L12 CrPt3 (space group Pm-3m), Ir_Pt defect, 1 in 24; r2SCAN meta-GGA (remark: doubtful); lattice constant a 3.890 Å; mean distance from the doped site to its 12 nearest neighbours 2.728 Å; change in volume per atom -0.286 %
cubic Laves phase TiCo2, Nb_Co defect, 1 in 16; DFT-LDA (remark: doubtful: it includes the strain energy of another functional's geometry); substitution energy 0.92 eV